Simulation summary

Calculations on LaHBrI (space group R3m, #160) with DFT (LDA) yield an average volume per atom of 25.8 Å^3/atom.
With r2SCAN+D3(BJ), we obtain for PtZr$_3$Se$_8$ (space group P$\bar{3}$m1, #164) an average volume per atom of 24.4 Å^3/atom.
Calculations on Cu$_3$Fe$_2$ (space group I4/mmm, #139) with DFT-PBEsol yield an average volume per atom of 11.3 Å^3/atom.
Calculations on K2In2Si3GeO12 (space group P1) with DFT-PBEsol yield an average volume per atom of 12.6 Å^3/atom.
With DFT-r2SCAN, we obtain for Al$_2$GaNP$_2$ (space group P3m1, #156) (-0.5% biaxial strain in the (0001) plane) an average volume per atom of 16.8 Å^3/atom.
With DFT-PBEsol, we obtain for AlGa$_2$B$_2$P$_5$ (space group Cm, #8) an average volume per atom of 16.4 Å^3/atom.
Calculations on Pt$_5$Ta (space group Cmmm, #65) (at 8 GPa) with DFT-HSE06 yield an average volume per atom of 15.0 Å^3/atom.
With r2SCAN+rVV10, we obtain for ZrAg$_2$CdS$_4$ (space group I$\bar{4}$, #82) an average volume per atom of 24.3 Å^3/atom.